With vdW-DF-C09, we obtain for ordered ZnS₀.₂Se₀.₆Te₀.₂ in R3m, #160 (remark: doubtful: it includes the strain energy of another functional's geometry) a formation energy from the elements of -0.44 eV atom⁻¹.

Calculations on In₃Ga₃Sb₂P₄ in Cm, #8 with PET-OMat-S+D3(BJ) (machine-learned potential) yield a formation energy from the elements of -0.16 eV atom⁻¹.

Calculations on Ni4CuAgAl6 in C2/m with MACE-MPA-0 (machine-learned potential) yield a formation energy from the elements of -0.43 eV atom⁻¹.

Calculations on ordered Ba₀.₇₅Ca₀.₂₅S in Cmmm, #65 with HSE yield a formation energy from the elements of -2.25 eV atom⁻¹.

With GGA-PBEsol, we obtain for Al₆GaP₄As₃ in R3m, #160 a formation energy from the elements of -0.49 eV atom⁻¹.

Calculations on CaPdF₆ in Fm-3m, #225 with HSE yield a formation energy from the elements of -2.41 eV atom⁻¹.

With r²SCAN, we obtain for In₂Ga₂BAs₅ in I-4m2, #119 a formation energy from the elements of -0.18 eV atom⁻¹.

With SevenNet-l3i5+D3(BJ) (machine-learned potential), we obtain for InGaO₃ in Cmc2₁, #36 a formation energy from the elements of -1.72 eV atom⁻¹.

Calculations on TaW₂ReP₄ in C2, #5 with GGA-PBEsol yield a formation energy from the elements of -0.57 eV atom⁻¹.

With PET-OMat-S (machine-learned potential), we obtain for Ga5As4Bi in Imm2 a formation energy from the elements of -0.23 eV atom⁻¹.

With optB88-vdW, we obtain for Li₃MoS₃F₃ in R3, #146 a formation energy from the elements of -2.00 eV atom⁻¹.

With SevenNet-0 (machine-learned potential), we obtain for Na₅Sn₂ in R-3m, #166 a formation energy from the elements of -0.20 eV atom⁻¹.

Calculations on CuSc₄C₂S in P-6m2, #187 with PET-OMat-S (machine-learned potential) yield a formation energy from the elements of -0.83 eV atom⁻¹.

Calculations on BeZnI₃Br in P1, #1 with HSE06+D3(BJ) yield a formation energy from the elements of -1.00 eV atom⁻¹.

With PET-OMat-S (machine-learned potential), we obtain for HfZrPdZn in P4mm, #99 a formation energy from the elements of -0.42 eV atom⁻¹.

Calculations on Cu₂ZnSnSeS₃ in Cm, #8 with HSE yield a formation energy from the elements of -0.57 eV atom⁻¹.

Calculations on LaAg5 in P6/mmm with r²SCAN yield a formation energy from the elements of -0.16 eV atom⁻¹.

With TPSS, we obtain for ordered Zr₂CTe₀.₅Se₀.₅ in P-6m2, #187 a formation energy from the elements of -1.21 eV atom⁻¹.

With optB86b-vdW, we obtain for BaNi₃O₄ in Cmmm, #65 (remark: doubtful: it includes the strain energy of another functional's geometry) a formation energy from the elements of -1.37 eV atom⁻¹.

With DFT-LDA, we obtain for Zr2GeSi2 in C2/c (remark: doubtful: it includes the strain energy of another functional's geometry) a formation energy from the elements of -0.68 eV atom⁻¹.

With DFT-LDA, we obtain for Na₂TeI₆ in P-31m, #162 a formation energy from the elements of -0.98 eV atom⁻¹.

With r²SCAN, we obtain for YScAl₂N₄ in P4/mmm, #123 a formation energy from the elements of -1.35 eV atom⁻¹.

Calculations on ordered CdS₀.₈Te₀.₂ in I-4m2, #119 with GGA-PBEsol yield a formation energy from the elements of -0.57 eV atom⁻¹.

Calculations on RbBiSeTe in R3m with MACE-MPA-0 (machine-learned potential) yield a formation energy from the elements of -0.72 eV atom⁻¹.